r2SCAN meta-GGA gives MoPd<sub>14</sub>Cu (P4/mmm) a resistivity times mean free path along worst axis of 16.6 ×10⁻¹⁶ Ω m².

r2SCAN meta-GGA gives Zr<sub>5</sub>Sn<sub>4</sub> (P6<sub>3</sub>/mcm) a plasma frequency of 2.70 eV, a rms Fermi velocity of 3.53 ×10⁵ m/s, a resistivity times mean free path of 25.2 ×10⁻¹⁶ Ω m², a lowest plasma frequency of 2.31 eV, a highest plasma frequency of 3.34 eV and a resistivity times mean free path along best axis of 17.8 ×10⁻¹⁶ Ω m².

r2SCAN meta-GGA gives Na<sub>3</sub>Pu<sub>4</sub>O<sub>12</sub> (P-1) a nearest neighbours (Pu–O) of 1.93 Å and a nearest neighbours (Na–O) of 2.36 Å.

r2SCAN+rVV10 shifted to the HSE06 gap predicts that Sm<sub>3</sub>CBr<sub>5</sub> (P-1) has a refractive index at long wavelengths of 2.54, an electronic permittivity of 6.47, a refractive index at 589 nm of 2.77, a birefringence at long wavelengths of 0.143, a birefringence at 589 nm of 1.752 and an onset of direct absorption at 1 per μm of 1.09 eV.

r2SCAN meta-GGA predicts that Rb<sub>2</sub>RhO<sub>4</sub> (C2/m) has a mean Bader charge (Rb) of 0.88 e, a mean Bader charge (Rh) of 1.79 e and a mean Bader charge (O) of -0.89 e.

r2SCAN meta-GGA predicts that Y<sub>4</sub>HfPd<sub>15</sub> (P4/mmm) has a mean Bader charge (Y) of 1.73 e, a mean Bader charge (Hf) of 1.85 e and a mean Bader charge (Pd) of -0.58 e.

HSE06 hybrid DFT predicts that NaCePu<sub>2</sub>S<sub>4</sub> (P2/m) has a theoretical band gap of 0.0 eV.

r2SCAN meta-GGA predicts that LaNiIn (Pnma) has a nearest neighbours (Ni–In) of 2.70 Å and a nearest neighbours (La–Ni) of 2.75 Å.

r2SCAN meta-GGA predicts that YCu<sub>4</sub>Sn (F-43m) has a reflectance (450 nm) of 64 %, a reflectance (550 nm) of 73 %, a reflectance (633 nm) of 72 % and a reflectance (650 nm) of 71 %.

r2SCAN+rVV10 gives RbCl4F (C2/c) an electron mass (at 32° from [101]) of 0.58 m_e, an electron mass (along b) of 2.5 m_e and an electron mass (at 10° from [10−1]) of 10 m_e.

r2SCAN meta-GGA gives ScPd14Au (P4/mmm) a mean Bader charge (Sc) of 1.66 e, a mean Bader charge (Pd) of -0.11 e and a mean Bader charge (Au) of -0.16 e.

r2SCAN meta-GGA gives PdGeAs<sub>4</sub> (P2<sub>1</sub>/c) a unscreened plasma energy of free electrons of 2.75 eV, a least unscreened plasma energy over polarisations of 2.21 eV, a lowest plasmon of 18.92 eV, a sunlight absorbed by an opaque piece of 42 %, a daylight through a 10 nm film of 15 % and a width of hyperbolic range of 0.00 eV.

r2SCAN meta-GGA predicts that the 193Ir Mössbauer parameters of Ni<sub>2</sub>IrPd (P4/mmm) has an isomer shift against Ir metal (Ir) of 0.68 mm/s.

r2SCAN meta-GGA gives LaCuZn (Pmma) a unscreened plasma energy of free electrons of 4.16 eV, a least unscreened plasma energy over polarisations of 3.83 eV, a lowest plasmon of 11.94 eV, a plasmonic quality −ε1/ε2 at 633 nm of 1.1, a sunlight absorbed by an opaque piece of 31 % and a daylight through a 10 nm film of 38 %.

r2SCAN meta-GGA gives WMo<sub>3</sub> (Pm-3n) a plasma frequency of 4.64 eV, a rms Fermi velocity of 5.40 ×10⁵ m/s and a resistivity times mean free path of 13.2 ×10⁻¹⁶ Ω m².

r2SCAN meta-GGA predicts that Ba<sub>3</sub>Pd<sub>2</sub> (R-3c) has an electrons per atom (filled shells, Ba 5p) of 6.0, a band centre from the Fermi level (filled shells, Ba 5p) of -14.13 eV, an electrons per atom (filled shells, Pd 4d) of 9.7 and a band centre from the Fermi level (filled shells, Pd 4d) of -2.74 eV.